{"formula": "trigonal LiGaSTe", "sg": "No. 156", "xc": "DFT-PBE", "E_form [eV atom⁻¹]": -0.58}